DFT results

As1 C3 Hf4 (P63/mmc, no. 194) / DFT (r2SCAN) / volume: 14.1 Å³ per atom
MgSi2C2 (R-3m) / DFT (r2SCAN) / volume: 11.3 Å³ per atom
Cu1 Nb1 O6 W1 (R3, no. 146) / hybrid DFT (HSE06) / volume: 12.0 Å³ per atom
Ca3 Cs1 O1 (P4mm, no. 99) / DFT (r2SCAN) / volume: 44.9 Å³ per atom
Mo2 Ti1 (Cmmm, no. 65) / DFT (r2SCAN) / volume: 15.6 Å³ per atom
BiNb5O15 (P-1) / DFT (r2SCAN) / volume: 14.2 Å³ per atom
Au1 S2 Tm1 (R-3m, no. 166) / DFT (r2SCAN) / volume: 25.5 Å³ per atom
La1 O6 Sr1 Ta1 Zn1 (P21, no. 4) / hybrid DFT (HSE06) / volume: 12.8 Å³ per atom
Ni9 Sb8 (P-6m2, no. 187) / DFT (r2SCAN) / volume: 16.6 Å³ per atom
PbSb2(AsPO7)2(PO4)2 (R-3) / r2SCAN+rVV10 / volume: 13.5 Å³ per atom
H1 Y8 (P3m1, no. 156), without spin polarization / DFT (r2SCAN) / volume: 30.1 Å³ per atom
Cu1 O32 Sc7 Y8 (Cm, no. 8) / DFT (r2SCAN) / volume: 11.8 Å³ per atom
Al2 S12 Si2 Ta3 (P-62m, no. 189) / DFT (r2SCAN) / volume: 20.4 Å³ per atom
Gd1 La1 O6 U1 (C2/m, no. 12) / DFT (r2SCAN) / volume: 13.8 Å³ per atom
Al2 Se1 Si1 (R32, no. 155) / hybrid DFT (HSE06) / volume: 29.1 Å³ per atom
Nb20 O53 W1 (P4/m, no. 83) / DFT (r2SCAN) / volume: 15.4 Å³ per atom
Cu2 Th1 Zn2 (I4/mmm, no. 139) / DFT (r2SCAN) / volume: 17.4 Å³ per atom
half-Heusler MnIrSb / DFT (r2SCAN) / volume: 19.1 Å³ per atom
Ge11 O48 Os1 Sn12 (Cmmm, no. 65) / B3LYP / volume: 11.0 Å³ per atom
Cu4 Sb1 Sn3 (P-6m2, no. 187) / r2SCAN+rVV10 / volume: 18.5 Å³ per atom
Cu3SnS4 (I-42m) / DFT (r2SCAN) / volume: 19.2 Å³ per atom
CuAl5O9 (P-3) / hybrid DFT (HSE06) / volume: 8.6 Å³ per atom
CuHf2V6O18 (P-1) / hybrid DFT (HSE06) / volume: 12.8 Å³ per atom
Au2InTe6 (P-31m) / DFT (r2SCAN) / volume: 27.6 Å³ per atom
Hf1 Ni12 Zn3 (Im-3m, no. 229) / DFT (r2SCAN) / volume: 11.4 Å³ per atom
LiZr2O2N (P-3m1) / DFT (r2SCAN) / volume: 11.2 Å³ per atom
Co12Ni9Te4 (P4mm) / DFT (r2SCAN) / volume: 13.6 Å³ per atom
Mg1 O4 Sc1 Y1 (Pnma, no. 62) / DFT (r2SCAN) / volume: 11.3 Å³ per atom
Gd8 Hf8 O27 (P-4m2, no. 115) / DFT (r2SCAN) / volume: 13.6 Å³ per atom
Fe1 Pd8 (Immm, no. 71) / DFT (r2SCAN) / volume: 14.7 Å³ per atom
In1 O10 Tl3 Zr2 (Pmc21, no. 26) / DFT (r2SCAN) / volume: 13.7 Å³ per atom
Ho1 In1 Ni4 (Cmmm, no. 65) / DFT (r2SCAN) / volume: 14.8 Å³ per atom